Simulation summary

PBEsol on r²SCAN+rVV10 geometries gives a slab model of the monoclinic HfO2 (-111) surface (P21/c, free-standing, 6 cation layers) (bare, doped with 1 Al for Hf and 1 interstitial H per 44 Å² cell, dopants in the outermost cation layer) (remark: the same calculation in r2SCAN+rVV10 missed its lab check) a ΔE_seg vs. mid-slab site (< 0 if segregation is favored) of -1.210 eV per Al.